Calculated properties

Crystal & Space group & Case & Method & Result & experimental value \\
\hline
Mg4CuO5 & I4/mmm & +2% biaxial strain in the (001) plane & PBEsol & a-axis lattice constant 3.032 angstrom; c-axis length 20.72 angstrom; crystallographic density Dx 4.196 g/cm^3; mean nearest-neighbour distance 2.062 angstrom; shortest O nearest-neighbour distance 2.033 angstrom; maximum distance from O to its first-shell neighbors 2.144 angstrom & - \\
CuAu-type copper indium ditelluride & - & - & PBE & Voigt–Reuss–Hill shear modulus 18.98 GPa; E_Hill 49.60 GPa; energy relative to the P3m1 phase -51.50 meV atom⁻¹ & CuInTe2 (chalcopyrite, I-42d): Young's modulus 64 GPa (ultrasound) \\